DFT results

- MoC (molybdenum monocarbide) [No. 194]: GGA-PBE density of states within about 0.2 eV of the Fermi level 0.335 states/eV per atom
- fluorite-type nickel disilicide: GGA-PBEsol density of states within about 0.2 eV of the Fermi level 0.298 states/eV per atom, mean Fermi velocity 6.649 10⁵ m/s, shear modulus (Hill average) 52.17 GPa, Young's modulus (Hill average) 141.0 GPa, elastic constant C11 198.0 GPa, elastic constant C12 138.2 GPa